Calculated properties

* Ir$_{2}$Ni intermetallic, thin (0001)-oriented layer, roughly 13 Å in thickness, a {111} face of the cubic parent, outermost iridium substituted with palladium: DFT-PBEsol net moment 0.23 μB/atom
* CrB-type CaSi: DFT-PBEsol (remark: doubtful) mean Fermi velocity 3.497 10⁵ m/s
* iridium cobalt silicide (IrCoSi$_{2}$) (P2$_{1}$): DFT-PBEsol (remark: doubtful) shear modulus (Hill average) 94.03 GPa, Young's modulus (Hill average) 251.7 GPa, Poisson's ratio (Hill average) 0.338, longitudinal speed of sound in a polycrystal 6.017 km/s, transverse speed of sound in a polycrystal 2.974 km/s, elastic Debye temperature 434.1 K
* BaGeF$_{6}$(11-20) (R-3m), film thickness 7.5 Å: DFT-PBE surface energy 0.19 J/m2
* wurtzite SiGe (P63mc), (11-20) surface, 11.9 Å film, hydrogen-capped: DFT-r2SCAN distance between the film's outermost nuclei other than H 9.702 Å, shortest distance between two atoms other than H 2.382 Å
* indium gallium aluminum arsenide (InGaAlAs$_{3}$) (P3m1), (11-20) facet, film thickness 8.3 Å: DFT-PBE ionization energy 5.09 eV
* wolframite NiWO$_{4}$(0 0 1), film thickness 7.4 Å: DFT-r2SCAN electron affinity 5.40 eV
* Hg$_{2}$Sb$_{2}$Se$_{5}$S, 2D slab: HSE06@PBE (remark: doubtful) ionization energy 6.06 eV